Computed values

[rev-vdW-DF2] PbV2O6 (space group C2/m), sheet, 2 layers: hole mass (harmonic mean over directions) = 5.532 m_e
[PBE] MgSiO3 (space group C2/m), (100) surface, 12.6 Å film: surface energy = 0.12 J/m²
[RPBE] GaAlN2 (space group P3m1), (11-20) surface, 6.3 Å film: ionization potential = 5.72 eV
[PET-OMat-S (machine-learned potential)] Pt2NiCd (space group C2/m), (010) surface, 8.3 Å film: surface energy = 1.50 J/m²